Simulation summary

AlH(Me-amd) adsorbed on Al-terminated RuAl(100), Me-amd: N,N'-dimethylacetamidinate / rev-vdW-DF2 (remark: some starts fell apart, so it may be short-lived) / shortest bond between an Al atom of the adsorbate and an Al atom of the surface 2.54 angstrom / closest Al(ads)–Ru(surf) contact 2.94 angstrom / closest N(ads)–Al(surf) contact 2.06 angstrom / closest H(ads)–Al(surf) contact 1.76 angstrom / r(Al–N) within the adsorbate 2.06 angstrom / longest C-N bond length in the adsorbate 1.48 angstrom